Simulation summary

Q: What does HSEsol give for orthorhombic AlPb₂NbO₆ [Pmm2]?
A: The calculated band-gap energy is 2.81 eV.

Q: What does r2SCAN give for an isolated sheet of orthorhombic TaWSe₄ [Pmmn] (2 monolayers)?
A: The E_vac − EF is 5.48 eV.

Q: What does PBE give for tin on the aluminum site in wurtzite aluminium nitride (1-in-24 replacement) (remark: doubtful: it includes the strain energy of another functional's geometry)?
A: The substitutional energy is 5.53 eV.

Task: estimate the HSE06 result for rhombohedral NaScO₂ [R3̄m] (+4.5% biaxial strain in the (0001) plane).
Answer: calculated largest spacing between adjacent energy levels near the Fermi level 5.771 eV and calculated energy separation between the highest filled and lowest empty states 5.771 eV

Task: estimate the revPBE+D3(BJ) result for the (11-20) surface of GaAlSb2 [R3m] (6.5 Å film) (remark: doubtful: it includes the strain energy of another functional's geometry).
Answer: surface energy σ 0.87 J/m2

Task: estimate the MACE-MPA-0 (machine-learned potential) result for CoNi3B2 [Fmm2] (remark: without LO-TO splitting).
Answer: highest optical phonon frequency at Γ 487 cm^-1

Task: estimate the PBEsol result for a (112̄0)-oriented slab of elemental lithium (Li) (thickness ≈ 8 Å, Y substituted for the outermost Li).
Answer: mean nearest-neighbor separation 3.039 Å, thickness between the outermost atoms 7.007 Å and first-neighbor distance from a substitutional site to the film's host atoms 3.217 Å

Task: estimate the PBE result for G-phase Hf₆Ni₁₆Ge₇.
Answer: density of electronic states g(E) within roughly 0.4 eV on either side of the Fermi level 0.595 states/eV per atom